| formula | space group | system | functional | result |
|---|---|---|---|---|
| Al$_2$Zn$_3$Se$_6$ | R3 | indium-on-zinc substitution, dopant: In, 16.7% | r²SCAN | unit cell dimension a 6.981 Å; c 19.62 Å; avg. dopant–NN distance (4 neighbors) 2.752 Å; relative change in mean atomic volume 4.408 % |
| Ti5TaN6 | C2/m | (010) surface, 13.5 Å film | GGA-PBEsol | work function Φ 3.28 eV |